According to PBE+D3(BJ), SnWS$_4$ [No. 187] has an enthalpy of formation of -0.48 eV/atom.
According to PET-MAD-S 1.6 (machine-learned potential), Ga3AlN3P [P3m1] (-0.75% biaxial strain in the (0001) plane) has a mean atomic volume of 13.0 A^3/atom.
At the BLYP level, Pb$_3$HfTi$_2$O$_9$ [No. 65] (4 GPa) (remark: doubtful) shows an average electron effective mass of 0.78 m_0.
According to revPBE, CuZnO$_2$ [No. 187] has an electronic density of states near the Fermi level (within about 0.2 eV) of 0.528 states/eV per atom, an average electron speed at the Fermi level of 2.854 10⁵ m/s and a largest local spin magnetic moment μ$_{spin}$ of 0.000 μ_B.
At the PBE level, wurtzite AlN (uniaxially strained by +1.6% along [0001]) shows a directional harmonic mean hole mass ⟨1/m$_h$*⟩⁻¹ of 0.734 m_0, an E$_{strained}$ − E$_{unstrained}$ of 2.498 meV atom⁻¹ and a tension-positive uniaxial stress of 5.135 GPa.
According to PBE+D4, Hg2Cd [I4/mmm] has an electronic density of states near the Fermi level (within about 0.2 eV) of 0.306 states/eV per atom.
According to PBE, La2PtAlSn2 [Imm2] has a mean atomic volume of 26.9 A^3/atom.
At the r2SCANh level, NbBiO$_5$ [No. 9] shows a theoretical bandgap energy of 1.63 eV.
At the PBE level, Mn$_2$Ir$_5$GeP$_2$ [No. 55] shows a net spin moment of 0.00 μB per atom.
According to HSE06, Al2YLuO6 [No. 44] (in the unit cell of LaYAl2O6) has a theoretical bandgap energy of 5.91 eV.
At the PBE level, VMnN [No. 109] (uniaxially strained by +4.5% along [100]) (remark: doubtful) shows a c-axis length of 7.601 angstrom, a volumetric mass density of 6.391 g/cc, a mean nearest-neighbour distance of 1.927 angstrom, a shortest Mn–neighbor distance in the first coordination shell of 1.948 angstrom, a longest center-to-vertex distance in the Mn coordination polyhedron of 2.081 angstrom and a mean strain normal to the load axis of -1.428 %.
At the SCAN level, WPt [No. 51] shows an electronic density of states near the Fermi level (within about 0.2 eV) of 0.502 states/eV per atom and an average electron speed at the Fermi level of 4.769 10⁵ m/s.